At the DD-PBE0 on HSE06 geometries level, the Y-Ta pair (Y_Hf–Ta_Hf) in HfZrO4 (hafnium zirconate) (Pc) (polar orthorhombic phase, Hf and Zr in alternate (001) planes, charge +1, spin 1/2, about C1 symmetry, nucleus: Ta with 7 O at 1.93 to 2.20 Å, part of the defect, 4.32 Å from the atom with the most spin) (remark: transition-metal guests' couplings missed their lab check; a lower, rearranged state exists; the PAW potential made test molecules' isotropic parts too large; the isotropic part lacks core polarization) shows an isotropic part a_iso of the ¹⁸¹Ta hyperfine tensor of 0.43 MHz.